compound  symmetry  functional  remark  calculated band gap [eV]
Li₂HgS₂ (lithium mercury sulfide)  C2/m, No. 12  HSE06 hybrid DFT  -  3.43
Y₂NiRhO₆ (yttrium nickel rhodium oxide)  C2/m, No. 12  r2SCAN+U  -  0.24
Co₂(SO₄)₃  R3̄c, No. 167  HSE06 hybrid DFT  -  2.16
YAg2BiS4  P2/m  HSE06 hybrid DFT  -  1.34
CaInP  P4/nmm  HSE06 hybrid DFT  -  0.00
Pr2SiO4Te  Pbcm  HSE06 hybrid DFT  4f levels left out  2.88
HoPaS4  P2/m  r2SCAN+rVV10  4f levels left out  1.65
Ca₂CoHfO₆ (calcium cobalt hafnium oxide)  P2₁/c, No. 14  HSE06 hybrid DFT  -  2.81